r²SCAN predicts that Y2MgFe (space group P4/mmm) has a product of resistivity and electron mean free path along the least favourable axis of 27.0 ×10⁻¹⁶ Ω m² and a current spin polarization of 62 %. r²SCAN predicts that Ru1 Si1 U1 (space group Pnma) has a product of resistivity and electron mean free path along the least favourable axis of 45.2 ×10⁻¹⁶ Ω m². r²SCAN+rVV10 predicts that Ba4 O1 Rh1 (space group P2/m) has a product of resistivity and electron mean free path along the least favourable axis of 130 ×10⁻¹⁶ Ω m². r²SCAN predicts that Ba1 La2 Rh1 (space group R3m) has a product of resistivity and electron mean free path along the least favourable axis of 70.5 ×10⁻¹⁶ Ω m².